Simulation summary

KSe4Sn2 in Cm by r2SCAN+rVV10 → compression modulus 20 GPa
Al2GaN3 in Cc by r2SCAN → compression modulus 206 GPa
thulia in Ia-3 by r2SCAN → compression modulus 166 GPa [measured: bulk modulus 130 GPa (293 K)]
Ba2In2O6Sr in I4/mmm by r2SCAN → compression modulus 104 GPa